formula	space group	theory	net magnetic moment μ [μ_B/atom]
HP3-SiS₂	-	HSE	0.00
Mg₂BN₂Br	C2/c, No. 15	HSE	0.00
ZrSc₄N₄	R3̄m, No. 166	r²SCAN	0.00
Zn₃Sc₃O	Fd3̄m, No. 227	r²SCAN	0.00
In₇Cs₂Sb	P4̄m2, No. 115	r2SCAN+rVV10	0.00
Y₃C₂	P3̄m1, No. 164	vdW-DF-cx	0.00
Suzuki-type CdNa₆Cl₈	-	HSE	0.00
Cu₂SiTe₂S	Imm2, No. 44	r²SCAN	0.00
Nb₄HfBa₃O₁₅	P4bm, No. 100	r2SCANh	0.00
Sc₃SiC	P4/mbm, No. 127	r²SCAN	0.00
Co₅Ba₅O₁₄	P3̄m1, No. 164	r²SCAN	0.46
Cd₂Au₃Ba	Cmcm, No. 63	r²SCAN	0.00